Computed values

Q: What does B3LYP-D4/C-PCM give for the first intermediate in the aqueous cleavage of the Ti-O bond of Ti(OH)3-OTi(OH)3 (a cluster model of TiO2) by two HF (3 further explicit waters, etchant at 1 mol/L, its parts already together, a path on which the metal first binds the new group; at this point: with the bond whole and a new group other than water on the metal)?
A: The Ti-F bond length (entering group) is 1.866 Å and the ∠(new bond, bond to LG) is 143 °.